First-principles data

crystal & symmetry & case & method & remark & min. optical phonon freq. at Γ (imag. as negative) [1/cm] \\
\hline
Bi$_{3}$Mg$_{4}$Rb & P4/mmm & - & SevenNet-l3i5 (machine-learned potential) & - & 25.00 \\
ZnWSi$_{2}$ & I-4m2 & - & r2SCAN & - & 121.6 \\
MgAuNb & P6$_{3}$/mmc & - & PBEsol & - & -81.23 \\
CaBaPBr & R-3m & - & SevenNet-0 (machine-learned potential) & - & 39.56 \\
MgGeS$_{2}$ & P4/mmm & - & vdW-DF-cx & - & 80.34 \\
In$_{2}$PdRh & Fm-3m & - & PBEsol & - & 105.9 \\
Al$_{2}$NiVMn$_{2}$Ti$_{2}$ & P-4m2 & - & PET-OMat-S (machine-learned potential) & doubtful: it relaxed to a cell whose proportions differ from the given one's by over 8% & 131.7 \\
ordered SnTe$_{0.25}$S$_{1.75}$ & P3m1 & +3% (0001) biaxial strain & MACE-MPA-0+D3(BJ) (machine-learned potential) & - & 65.85 \\
Mo$_{4}$W$_{5}$Ta & P4/mmm & - & EAM (force field) & - & 57.56 \\
ZnNi$_{2}$Co & P4mm & - & PBEsol & - & 144.4 \\
Li2PbSi & F-43m & - & PBEsol & - & 134.7 \\
CoPtGeSi & Pm & - & SevenNet-0 (machine-learned potential) & - & 67.15 \\
C$_{14}$H$_{8}$ClNO$_{2}$ & P2$_{1}$2$_{1}$2$_{1}$ & - & r²SCAN+D3(BJ) & - & 20.21 \\
Pt$_{2}$CoFe$_{3}$ & C2/m & - & r2SCAN & - & 55.83 \\
Hf2CrMn & Fm-3m & - & SevenNet-l3i5 (machine-learned potential) & - & 97.41 \\
AlAgCo & P3m1 & - & EAM (force field) & - & 48.16 \\
C$_{10}$H$_{12}$N$_{2}$ & Cc & - & rVV10 & - & 32.06 \\
CsGeH & P2$_{1}$/m & - & r2SCAN & - & 48.70 \\
SnFe$_{4}$Co$_{8}$Si$_{3}$ & Pm-3m & - & SevenNet-0 (machine-learned potential) & - & 62.12 \\
Sn$_{2}$Ir$_{3}$Sc$_{2}$ & R3m & - & MACE-MPA-0 (machine-learned potential) & - & 73.25 \\
Ga$_{2}$Sc$_{3}$Na$_{3}$N$_{6}$ & P-6 & - & SevenNet-l3i5 (machine-learned potential) & - & 93.97 \\
In$_{5}$Pt$_{2}$Zr & I4/mmm & - & PET-OMat-S (machine-learned potential) & - & 49.40 \\
TiVO4 & I-4m2 & - & CHGNet 0.3.0 (machine-learned potential) & - & 71.14 \\
VTaSi$_{3}$C$_{5}$ & P3m1 & - & PET-OMat-S (machine-learned potential) & - & 54.91 \\